DFT results

## the reaction CH* → C* + H* on Mo/Si-terminated tetragonal MoSi2(110)
harmonic transition-state theory on RPBE//rev-vdW-DF2 results
log10 of the forward rate coefficient in s⁻¹ at 200 °C: -3.6
log10 of the forward rate coefficient in s⁻¹ at 300 °C: -0.6
log10 of the forward rate coefficient in s⁻¹ at 400 °C: 1.5
log10 of the reverse rate coefficient in s⁻¹ per surface site at 300 °C, for unit coverages of the reacting species: 5.9

## cyclo[CH₂CHCHCHCHCH]* decomposition to C₆H₆* and adsorbed atomic hydrogen on the (111) surface of iridium
harmonic transition-state theory on RPBE//rev-vdW-DF2 results
log10 of the forward rate coefficient in s⁻¹ at 200 °C: 8.1
log10 of the forward rate coefficient in s⁻¹ at 300 °C: 9.0
log10 of the forward rate coefficient in s⁻¹ at 400 °C: 9.6
log10 of the reverse rate coefficient in s⁻¹ per surface site at 300 °C, for unit coverages of the reacting species: 5.1

## AlH* dissociation to Al* and H* on the Co(0001) surface
harmonic transition-state theory on RPBE//rev-vdW-DF2 results
remark: the saddle is mainly another motion than the bond's breaking
log10 of the forward rate coefficient in s⁻¹ at 200 °C: 4.9
log10 of the forward rate coefficient in s⁻¹ at 300 °C: 6.3
log10 of the forward rate coefficient in s⁻¹ at 400 °C: 7.2
log10 of the reverse rate coefficient in s⁻¹ per surface site at 300 °C, for unit coverages of the reacting species: 7.6

## the reaction Mo((CH3)3CN)2Cl2* + Al(CH3)2* → Mo((CH3)3CN)2Cl* + Al(CH3)2Cl* on Mo(110)
harmonic transition-state theory on rev-vdW-DF2 results
remark: this method missed its lab check on barriers; a lower path, on which other bonds change too, may exist; the barrier may be far too high, as the path may not begin at the reactant's lowest pose; further bonds break past the saddle
log10 k_fwd (s⁻¹ per site, unit coverages) at 200 °C: 5.7
log10 k_fwd (s⁻¹ per site, unit coverages) at 300 °C: 6.8
log10 k_fwd (s⁻¹ per site, unit coverages) at 400 °C: 7.7
log10 of the reverse rate coefficient in s⁻¹ per surface site at 300 °C, for unit coverages of the reacting species: 9.7

## the reaction CH3O* → HCHO* + H* on Al/Rh-terminated RhAl(110)
harmonic transition-state theory on RPBE//rev-vdW-DF2 results
log10 of the forward rate coefficient in s⁻¹ at 200 °C: 2.2
log10 of the forward rate coefficient in s⁻¹ at 300 °C: 4.0
log10 of the forward rate coefficient in s⁻¹ at 400 °C: 5.3
log10 of the reverse rate coefficient in s⁻¹ per surface site at 300 °C, for unit coverages of the reacting species: 7.7

## dissociation of adsorbed SiCl₂ into adsorbed SiCl and Cl on Ni(111)
harmonic transition-state theory on optB88-vdW//rev-vdW-DF2 results
remark: the same calculation in rev-vdW-DF2 missed its lab check on barriers
log10 of the forward rate coefficient in s⁻¹ at 200 °C: 11.0
log10 of the forward rate coefficient in s⁻¹ at 300 °C: 11.2
log10 of the forward rate coefficient in s⁻¹ at 400 °C: 11.4
log10 of the reverse rate coefficient in s⁻¹ per surface site at 300 °C, for unit coverages of the reacting species: 7.1
log10 γ at 300 °C, γ = reaction probability per gas-surface collision: 0.0

## the reaction Al(N(CH3)2)2(CH3)* → Al(N(CH3)2)2* + CH3* on Al-terminated Al3Ti(110)
harmonic transition-state theory on optB88-vdW//rev-vdW-DF2 results
remark: the same calculation in rev-vdW-DF2 missed its lab check on barriers
log10 of the forward rate coefficient in s⁻¹ at 200 °C: 5.7
log10 of the forward rate coefficient in s⁻¹ at 300 °C: 7.1
log10 of the forward rate coefficient in s⁻¹ at 400 °C: 8.1
log10 of the reverse rate coefficient in s⁻¹ per surface site at 300 °C, for unit coverages of the reacting species: 8.5
log10 γ at 300 °C, γ = reaction probability per gas-surface collision: 0.0

## the reaction Ru(cyclo[CCHCHCHCHCH])* → Ru* + cyclo[CCHCHCHCHCH]* on Ru(0001)
harmonic transition-state theory on r²SCAN+rVV10//rev-vdW-DF2 results
remark: the same calculation in rev-vdW-DF2 missed its lab check on barriers
log10 of the forward rate coefficient in s⁻¹ at 200 °C: 8.5
log10 of the forward rate coefficient in s⁻¹ at 300 °C: 9.3
log10 of the forward rate coefficient in s⁻¹ at 400 °C: 9.8
log10 of the reverse rate coefficient in s⁻¹ per surface site at 300 °C, for unit coverages of the reacting species: 9.7